Simulation summary

formula  space group  case  experiment  theory  result
MnFeB2  Amm2  +4.5% biaxial strain in the (001) plane, other dimensions held  -  r²SCAN  lowest optical phonon at the zone centre (negative if imaginary) 174.9 cm⁻¹
orthorhombic lanthanum gallate  -  +0.75% biaxial strain in the (001) plane  unstrained LaGaO3 (orthorhombic perovskite, Pnma): band gap 4.4 eV  HISS  theoretical band gap 6.4 eV
CrIr2Zn  Cmmm, No. 65  -  -  r²SCAN  lattice constant a 3.868 Å; lattice constant b 3.870 Å; lattice constant c 7.098 Å; density 15.69 g/cm³; mean distance to the nearest neighbour 2.594 Å; mean distance from Cr to its 12 nearest neighbours 2.621 Å
AgGaSeTe  I212121, No. 24  -  -  TPSSh  theoretical band gap 1.1 eV
Ge2CN4  Aea2  on the lattice of Si2CN4  -  GGA-PBEsol  static permittivity 8
SrSi4O9  C2, No. 5  -  -  GGA-PBEsol  shear modulus (Hill average) 76.69 GPa; Young's modulus (Hill average) 196.4 GPa; Poisson's ratio (Hill average) 0.280; longitudinal speed of sound in a polycrystal 8.206 km/s; transverse speed of sound in a polycrystal 4.533 km/s
Sr2GaO4  I4/mmm, No. 139  -  -  GGA-PBEsol  volume 13 Å³/atom
Rb2NaCaF6  Fm-3m, No. 225  -  -  r²SCAN  volume 17 Å³/atom